amorphous In-Ga mixed oxide with a molar In-to-Ga ratio of 1:1, O atom (bonded to 1 In and 2 Ga; 3.46 Å from the defect) at interstitial H (charge -1; as a hydroxyl; nearest metals Ga at 2.3 Å, In at 2.6 Å, In at 2.7 Å, Ga at 2.7 Å and Ga at 2.7 Å)
functional: LAK on r2SCAN geometries
remark: such values missed their lab check; a learned potential made the glass; metals trap two of the electrons, and in HSE06 such forms are almost never as stable as charge +1; includes a lasting rearrangement of the glass
¹⁷O QCC (C_Q): 4.81 MHz

amorphous InGaZnO_x (In/Ga/Zn molar ratio 1/4/1), O atom (neighbours Ga at 1.87 Å (which has 3 O), Zn at 2.08 Å (4 O), In at 2.17 Å (5 O), Ga at 2.29 Å (5 O); 2.87 Å from the defect) at an O vacancy holding two H (charge 0; as two H on metals; the missing O was bonded to 3 Ga; nearest metals Ga at 2.1 Å, Ga at 2.3 Å, Ga at 2.9 Å, Zn at 3.0 Å and Ga at 3.2 Å)
functional: LAK on r2SCAN geometries
remark: such values missed their lab check; a learned potential made the glass; includes a lasting rearrangement of the glass
¹⁷O QCC (C_Q): 2.67 MHz
quadrupolar asymmetry: 0.51

amorphous InGaZnO_x (In/Ga/Zn molar ratio 3/1/1), O atom (bonded to 3 In and 1 Zn; to 3 In without the defect; 3.28 Å from the defect) at interstitial H (charge -1; as a hydroxyl; nearest metals Ga at 2.5 Å, In at 2.7 Å, Ga at 2.7 Å, In at 2.9 Å and Ga at 3.1 Å)
functional: HSE06 on r2SCAN geometries
remark: such values missed their lab check; a learned potential made the glass; it may ionize in a larger cell; metals trap two of the electrons, and in HSE06 such forms are almost never as stable as charge +1; includes a lasting rearrangement of the glass
¹⁷O QCC (C_Q): 4.31 MHz

amorphous InGaZnO$_{4}$ generated with a cooling rate of 3 K/ps, O atom (bonded to 2 In, 1 Ga and 1 Zn; 3.40 Å from the defect) at interstitial H (charge +1; as a hydroxyl; nearest metals Zn at 2.3 Å, Zn at 2.4 Å, Zn at 2.5 Å, Ga at 2.6 Å and In at 2.9 Å)
functional: LAK on r2SCAN geometries
remark: such values missed their lab check; a learned potential made the glass; includes a lasting rearrangement of the glass
¹⁷O QCC (C_Q): 1.78 MHz

amorphous In-Zn mixed oxide with a molar In-to-Zn ratio of 1:2, O atom (bonded to 1 In and 3 Zn; 2.70 Å from the defect) at an O vacancy with one H 3.9 Å away (charge -1; as H on metal; the missing O was bonded to 1 In and 3 Zn; the metals nearest to the vacant site are In at 1.7 Å, Zn at 1.8 Å, In at 2.4 Å, In at 2.5 Å and Zn at 3.2 Å)
functional: HSE06 on r2SCAN geometries
remark: such values missed their lab check; a learned potential made the glass; it may ionize in a larger cell; metals trap two of the electrons, and in HSE06 such forms are almost never as stable as charge +1; includes a lasting rearrangement of the glass
¹⁷O QCC (C_Q): -1.95 MHz

amorphous Ga-Zn mixed oxide with a molar Ga-to-Zn ratio of 2:1, O atom (bonded to 1 Ga and 2 Zn; 3.33 Å from the defect) at interstitial H (charge -1; as a hydroxyl; nearest metals Ga at 2.4 Å, Zn at 2.5 Å, Ga at 2.7 Å, Zn at 2.8 Å and Ga at 2.9 Å)
functional: LAK on r2SCAN geometries
remark: such values missed their lab check; a learned potential made the glass; metals trap two of the electrons; includes a lasting rearrangement of the glass
¹⁷O QCC (C_Q): 4.10 MHz

amorphous InGaZnO_x (In/Ga/Zn molar ratio 5/1/3), O atom (bonded to 1 In and 2 Ga; 2.82 Å from the defect) at interstitial H (charge -1; as H on metal; nearest metals Zn at 1.7 Å, In at 1.9 Å, Zn at 2.5 Å, Ga at 2.9 Å and In at 3.2 Å)
functional: HSE06 on r2SCAN geometries
remark: such values missed their lab check; a learned potential made the glass; usually not the lowest form at this charge
¹⁷O QCC (C_Q): 5.85 MHz

amorphous InGaZnO_x (In/Ga/Zn molar ratio 10/1/1), O atom (bonded to 3 In and 1 Ga; 3.93 Å from the defect) at an O vacancy with one H 2.6 Å away (charge -1; as H on metal; the missing O was bonded to 3 In; the metals nearest to the vacant site are In at 1.9 Å, In at 2.2 Å, In at 2.3 Å, In at 2.9 Å and Zn at 3.2 Å)
functional: HSE06 on r2SCAN geometries
remark: such values missed their lab check; a learned potential made the glass; it may ionize in a larger cell; metals trap two of the electrons, and in HSE06 such forms are almost never as stable as charge +1
¹⁷O QCC (C_Q): 1.58 MHz

amorphous InGaZnO_x (In/Ga/Zn molar ratio 5/1/6), O atom (bonded to 3 In and 1 Zn at 2.06 to 2.36 Å), defect-free, quenched sample 6
functional: HSE06 on r2SCAN geometries
remark: such values missed their lab check; a learned potential made the glass
¹⁷O QCC (C_Q): 4.08 MHz

amorphous In-Ga mixed oxide with a molar In-to-Ga ratio of 1:2, O atom (bonded to 1 In and 2 Ga; 3.19 Å from the defect) at interstitial H (charge -1; as a hydroxyl; nearest metals Ga at 2.5 Å, In at 2.7 Å, Ga at 2.8 Å, Ga at 3.0 Å and In at 3.1 Å)
functional: HSE06 on r2SCAN geometries
remark: such values missed their lab check; a learned potential made the glass; metals trap two of the electrons, and in HSE06 such forms are almost never as stable as charge +1
¹⁷O QCC (C_Q): 4.87 MHz

amorphous In$_{2}$O$_{3}$ (a-In$_{2}$O$_{3}$), O atom (bonded to 4 In; 3.92 Å from the defect) at interstitial H (charge -1; as a hydroxyl; nearest metals In at 2.5 Å, In at 2.6 Å, In at 2.6 Å, In at 2.7 Å and In at 3.0 Å)
functional: LAK on r2SCAN geometries
remark: such values missed their lab check; a learned potential made the glass; it may ionize in a larger cell; metals trap two of the electrons, and in HSE06 such forms are almost never as stable as charge +1; includes a lasting rearrangement of the glass
¹⁷O QCC (C_Q): 1.53 MHz

amorphous Ga-Zn mixed oxide with a molar Ga-to-Zn ratio of 1:1, O atom (bonded to 2 Ga and 2 Zn; to 2 Ga and 1 Zn without the defect; 2.81 Å from the defect) at an O vacancy (charge +2; the missing O was bonded to 4 Zn; nearest metals Zn at 1.8 Å, Zn at 2.1 Å, Zn at 2.4 Å, Zn at 2.5 Å and Ga at 3.0 Å)
functional: r²SCAN
remark: such values missed their lab check; a learned potential made the glass
¹⁷O QCC (C_Q): 4.24 MHz
quadrupolar asymmetry: 0.43

amorphous Ga2O3, O atom (bonded to 2 Ga; to 3 Ga without the defect; 3.12 Å from the defect) at an O vacancy holding one H (charge +1; as H on metal; the missing O was bonded to 3 Ga; nearest metals Ga at 1.9 Å, Ga at 2.2 Å, Ga at 2.2 Å, Ga at 3.2 Å and Ga at 3.4 Å)
functional: LAK on r2SCAN geometries
remark: such values missed their lab check; a learned potential made the glass
¹⁷O QCC (C_Q): -4.49 MHz

amorphous In-Ga mixed oxide with a molar In-to-Ga ratio of 3:1, O atom (bonded to 2 In and 1 Ga; 3.40 Å from the defect) at an O vacancy (charge +2; the missing O was bonded to 2 In and 1 Ga; nearest metals Ga at 2.0 Å, In at 2.5 Å, In at 3.0 Å, In at 3.2 Å and Ga at 3.4 Å)
functional: HSE06 on r2SCAN geometries
remark: such values missed their lab check; a learned potential made the glass; includes a lasting rearrangement of the glass
¹⁷O QCC (C_Q): 5.80 MHz

amorphous In-Zn oxide (In:Zn = 1:1), O atom (bonded to 2 In and 1 Zn at 1.92 to 2.25 Å), defect-free, quenched sample 7
functional: HSE06 on r2SCAN geometries
remark: such values missed their lab check; a learned potential made the glass; the sign means little, as η is near 1
¹⁷O QCC (C_Q): -4.56 MHz

amorphous InGaZnO_x (In/Ga/Zn molar ratio 4/1/1), O atom (bonded to 4 In and 1 Zn at 2.08 to 2.53 Å), defect-free, quenched sample 5
functional: r²SCAN
remark: such values missed their lab check; a learned potential made the glass
¹⁷O QCC (C_Q): -0.96 MHz
quadrupolar asymmetry: 0.49

amorphous Ga-Zn oxide (Ga:Zn = 5:1), O atom (bonded to 2 Ga and 2 Zn; to 2 Ga and 1 Zn without the defect; 3.51 Å from the defect) at an O vacancy holding one H (charge +1; as H on metal; the missing O was bonded to 3 Ga; nearest metals Ga at 1.8 Å, Ga at 1.8 Å, Ga at 2.0 Å, Zn at 2.9 Å and Ga at 3.0 Å)
functional: r²SCAN
remark: such values missed their lab check; a learned potential made the glass
¹⁷O QCC (C_Q): 4.03 MHz
quadrupolar asymmetry: 0.57

amorphous Ga-Zn mixed oxide with a molar Ga-to-Zn ratio of 1:2, O atom (bonded to 1 Ga and 2 Zn; 3.65 Å from the defect) at interstitial H (charge -1; as H on metal; nearest metals Zn at 1.7 Å, Ga at 1.8 Å, Ga at 2.7 Å, Zn at 2.8 Å and Zn at 3.0 Å)
functional: LAK on r2SCAN geometries
remark: such values missed their lab check; a learned potential made the glass; usually not the lowest form at this charge; includes a lasting rearrangement of the glass
¹⁷O QCC (C_Q): 4.82 MHz

amorphous InGaZnO_x (In/Ga/Zn molar ratio 2/1/2), O atom (bonded to 1 Ga and 3 Zn; 3.47 Å from the defect) at an O vacancy holding two H (charge +2; as one H on metal and a hydroxyl; the missing O was bonded to 2 In and 1 Zn; nearest metals In at 1.8 Å, Zn at 2.5 Å, Zn at 2.7 Å, In at 2.8 Å and Zn at 3.2 Å)
functional: r²SCAN
remark: such values missed their lab check; a learned potential made the glass; the structure isn't a minimum in HSE06; includes a lasting rearrangement of the glass
¹⁷O QCC (C_Q): 2.49 MHz
quadrupolar asymmetry: 0.47

amorphous In-Zn mixed oxide with a molar In-to-Zn ratio of 1:5, O atom (bonded to 1 In and 2 Zn; to 1 In and 3 Zn without the defect; 2.99 Å from the defect) at interstitial H (charge -1; as H on metal; nearest metals Zn at 1.6 Å, Zn at 1.6 Å, Zn at 2.6 Å, Zn at 2.7 Å and Zn at 2.9 Å)
functional: r²SCAN
remark: such values missed their lab check; a learned potential made the glass; the structure isn't a minimum in HSE06; usually not the lowest form at this charge; includes a lasting rearrangement of the glass
¹⁷O QCC (C_Q): -3.02 MHz
quadrupolar asymmetry: 0.36

amorphous In-Ga mixed oxide with a molar In-to-Ga ratio of 2:1, O atom (bonded to 2 In and 1 Ga; 3.58 Å from the defect) at an O vacancy (charge +2; the missing O was bonded to 2 In and 1 Ga; nearest metals Ga at 2.1 Å, In at 2.3 Å, In at 2.4 Å, In at 3.4 Å and In at 3.6 Å)
functional: r²SCAN
remark: such values missed their lab check; a learned potential made the glass
¹⁷O QCC (C_Q): 4.98 MHz
quadrupolar asymmetry: 0.35

amorphous In-Ga-Zn oxide (In:Ga:Zn = 1:2:1), O atom (bonded to 3 In at 2.07 to 2.20 Å), defect-free, quenched sample 5
functional: HSE06 on r2SCAN geometries
remark: such values missed their lab check; a learned potential made the glass
¹⁷O QCC (C_Q): 4.79 MHz

amorphous In-Zn mixed oxide with a molar In-to-Zn ratio of 2:1, O atom (bonded to 4 In; 2.90 Å from the defect) at an O vacancy holding one H (charge +1; as H on metal; the missing O was bonded to 3 In and 1 Zn; nearest metals In at 1.9 Å, In at 2.3 Å, In at 2.3 Å, Zn at 2.7 Å and In at 3.3 Å)
functional: r²SCAN
remark: such values missed their lab check; a learned potential made the glass
¹⁷O QCC (C_Q): 3.34 MHz
quadrupolar asymmetry: 0.54

amorphous In-Ga mixed oxide with a molar In-to-Ga ratio of 1:5, O atom (bonded to 1 In and 2 Ga; 2.50 Å from the defect) at an O vacancy (charge +2; the missing O was bonded to 3 Ga; nearest metals Ga at 1.9 Å, Ga at 2.2 Å, Ga at 2.8 Å, Ga at 3.0 Å and Ga at 3.3 Å)
functional: r²SCAN
remark: such values missed their lab check; a learned potential made the glass; includes a lasting rearrangement of the glass; the sign means little, as η is near 1
¹⁷O QCC (C_Q): -4.38 MHz
quadrupolar asymmetry: 0.97

amorphous In-Ga-Zn oxide (In:Ga:Zn = 1:3:6), O atom (bonded to 2 Ga and 1 Zn at 1.84 to 1.97 Å), defect-free, quenched sample 7
functional: r²SCAN
remark: such values missed their lab check; a learned potential made the glass
¹⁷O QCC (C_Q): 5.32 MHz
quadrupolar asymmetry: 0.50

amorphous InGaZnO_x (In/Ga/Zn molar ratio 2/1/3), O atom (bonded to 4 Zn; 3.44 Å from the defect) at interstitial H (charge +1; as a hydroxyl; nearest metals Zn at 2.4 Å, In at 2.7 Å, In at 2.7 Å, Zn at 2.9 Å and Zn at 3.0 Å)
functional: HSE06 on r2SCAN geometries
remark: such values missed their lab check; a learned potential made the glass
¹⁷O QCC (C_Q): -2.43 MHz

amorphous In-Zn mixed oxide with a molar In-to-Zn ratio of 5:1, O atom (bonded to 4 In; 3.57 Å from the defect) at interstitial H (charge +1; as a hydroxyl; nearest metals In at 2.6 Å, In at 2.8 Å, In at 2.9 Å, In at 2.9 Å and In at 3.1 Å)
functional: LAK on r2SCAN geometries
remark: such values missed their lab check; a learned potential made the glass; the sign means little, as η is near 1
¹⁷O QCC (C_Q): 2.05 MHz

amorphous InGaZnO_x (In/Ga/Zn molar ratio 1/1/2), O atom (bonded to 2 In and 1 Ga at 1.87 to 2.16 Å), defect-free, quenched sample 8
functional: HSE06 on r2SCAN geometries
remark: such values missed their lab check; a learned potential made the glass
¹⁷O QCC (C_Q): 5.41 MHz